DFT-r2SCAN predicts that the (001) surface of Ca5La4Ge10 [Amm2] has a specific surface energy of 0.54 J m⁻².

DFT-r2SCAN gives the (10-11) surface of Sr3SnSeS3 [R3m] (remark: may be polar) a specific surface energy of 0.40 J m⁻².

r2SCAN+rVV10 predicts that the Zn2Sn2SbP3 (31-1) surface [C2] (remark: may be polar) has a specific surface energy of 0.86 J m⁻².

r2SCAN+rVV10 gives the (10-1) surface of Sr2CaWO6 [P21/c] a specific surface energy of 1.39 J m⁻².

DFT-r2SCAN predicts that the Ga3Al4SbAs4P2 (172) surface [Imm2] has a specific surface energy of 0.78 J m⁻².

DFT-r2SCAN gives the (10-10) surface of Nb2MoCN2 [P-6m2] a specific surface energy of 2.63 J m⁻².

r2SCAN+U predicts that the CsNi3FeO8 (0001) surface [R-3m] has a specific surface energy of 0.28 J m⁻².

DFT-r2SCAN gives the KLiSiAs2 (013) surface [Fddd] a specific surface energy of 0.34 J m⁻².